the reaction TaH3Cp2* → TaH2Cp2* + H* on Si-terminated TaSi2(10-12) by rev-vdW-DF2 (remark: this method missed its lab check; it probably has a faster way to split) -> activation barrier relative to the adsorbed reactant 0.19 eV, ETS relative to the gas-phase reactant -1.19 eV
gas-phase dissociative ionization e⁻ + YCl2(SMe) → YCl2 + SMe⁺ + 2 e⁻ by CCSD(T)//ωB97X-D3(BJ) (remark: not checked against measurements) -> thermodynamic threshold (T = 0 K) 12.99 eV
clean ruthenium (0001) surface, ordered monolayer of the phosphonic acid C8H19O3P (R-PO(OH)2 → RPO3* + H2, R = octyl), 4.54 molecules per nm², 2 per cell by BEEF-vdW on rev-vdW-DF2 geometries (remark: this kind of calculation missed its lab check; such changes were mostly too negative) -> change in work function after coating (Δφ) -0.96 eV
AB-type thermal ALD process (A = W((CH3)3CN)2(N(CH3)2)2, B = SiH3N(CH3)2) for WSi2 on Si-terminated tetragonal WSi2(112), doses: 10 Pa for 2 s then 100 Pa for 10 s, with 5 s purges by a mean-field microkinetic model on optB88-vdW//rev-vdW-DF2 (worse than guessing on published processes) (remark: this model missed its lab check; growth from the precursor alone may be false; the model has no sink for the precursor's carbon, so any that stays limits growth; saturation is unsure, as dense layers rebuild the surface; no growth of WSi2, with solid Si3N4 favoured; that may be false, as this functional puts deposition too far uphill) -> net per-cycle Si growth at 100 °C 0.00 atoms/nm², net per-cycle W growth at 100 °C 0.00 atoms/nm²
CH3C(O)OOH + SiH2F(GeH3) → CH3COOH + SiH2F(OGeH3) (in water), undissociated molecules at 1 mol/L in pure water, no explicit solvent by PBE0-D3(BJ)/SMD//B3LYP-D4 (remark: checked against only a few measurements) -> ΔrG(25 °C) -444.7 kJ/mol
β2(2×4) reconstruction of otherwise bare GaAs(001), reaction Cl* + H* → HCl(g) (recombinative desorption) at a threefold atom at the trench's edge and the dimer atom that it bears (Ga-Cl and As-H), 2.55 nm² cell by transition-state theory on RPBE//r2SCAN+rVV10 (remark: r2SCAN+rVV10 missed its lab check on barriers; the products lie above the transition state) -> log10[k(400 °C)/s⁻¹] 5.3, log10[k(550 °C)/s⁻¹] 6.7, log10[k(700 °C)/s⁻¹] 7.7
gaseous HfCp2H⁺, singlet, cation of: bis(cyclopentadienyl)hydridohafnium by ωB97X-D3(BJ) -> zero-point vibrational energy 4.824 eV
beta-silicon nitride [P6_3/m], oxygen atom occupying a nitrogen lattice site, on the N site with 3 Si neighbours at a mean 1.73 Å, net spin 0 μB at charge +1 and 1 μB at charge 0 by r²SCAN (remark: one charge is never the lowest (negative U); from an extrapolated curve; such values missed their lab check) -> energy released on relaxing charge state 0 from the equilibrium geometry of charge state +1 to its own 2.94 eV
TiN(111), with a full layer of O in the places of the next N, after adsorbing 3.2 Cl per nm², 0.93 nm² cell by r2SCAN+rVV10 (remark: a rebuilt layer, which a real surface needn't reach) -> vacuum level relative to the Fermi level 5.82 eV, Δφ vs. the unmodified surface 0.19 eV
OH-terminated amorphous HfO2 (6.7 OH nm⁻²), Cl atom (bonded to Ta) of intact adsorbed TaCl5, coverage 0.84 per nm² by PBEsol ΔSCF on r2SCAN+rVV10 geometries (remark: not checked against measurements; one small patch, and a learned potential made the glass; a bond of the surface opens) -> shift in chlorine 2p3/2 binding energy from that of chlorine bonded to tantalum at a distance of 2.27 Å in TaCl5 vapour -2.55 eV
wurtzite Al0.67Sc0.33N doped with 8.33% Ga on the cation sites, (0001) film at +3% biaxial strain, one quasi-random Al28Sc16Ga4N48 cell by r2SCAN+rVV10 -> volume/cation 23.54 Å3, lattice constant ratio (c/a) 1.428, internal parameter u averaged over the cell 0.4149, σ∥ (mean in-plane stress, tensile positive) 7.4 GPa
gas-phase protolysis TiCpCl3 + CH3OH → Ti(CH3O)CpCl2 + HCl by ωB97M-V//ωB97X-D3(BJ) (remark: this method missed its lab check on activation energies) -> H(TS) − H(separated reactants) at 298 K on the singlet (S = 0) surface 30.1 kJ/mol